{"formula": "beta-TiBr3", "xc": "r2SCAN+U+rVV10", "mean Ti spin moment together with the spin it induces in its surroundings [μB]": 1}
{"formula": "tetragonal FeMn2TaC", "sg": "P4/mmm", "xc": "r2SCAN meta-GGA", "mean Mn spin moment together with the spin it induces in its surroundings [μB]": 0.83, "mean Fe spin moment together with the spin it induces in its surroundings [μB]": 1.36}
{"formula": "VCoNiZn", "sg": "P4mm", "xc": "r2SCAN meta-GGA", "mean V spin moment together with the spin it induces in its surroundings [μB]": 0.64, "mean Co spin moment together with the spin it induces in its surroundings [μB]": 1.46}
{"formula": "cubic perovskite FeBaO3", "xc": "r2SCAN meta-GGA", "mean Fe spin moment together with the spin it induces in its surroundings [μB]": 3.99}